First-principles data

Crystal  Symmetry  Functional  Remark  CBM effective mass [mₑ]
NbO$_5$Ta  Cm, #8  PBEsol+SOC  -  0.74
HgMg$_2$Se$_2$Te  P3m1, #156  DFT-PBEsol  -  0.07
Ga3TeSeS  Cm  DFT-r2SCAN  -  0.20
Cd$_4$MgO$_5$  I-4, #82  DFT-r2SCAN  -  0.14
Ge$_2$SSeSn$_2$Te$_2$  Pm, #6  r2SCAN+rVV10  -  0.29
HgAl2SnO6  R-3  DFT-PBEsol  -  0.29
Cl$_4$Cs$_2$F$_2$Mn  I4/mmm, #139  r2SCAN+rVV10  -  1.47
Cl$_2$CuLi$_4$N  Immm, #71  DFT-r2SCAN  doubtful  0.46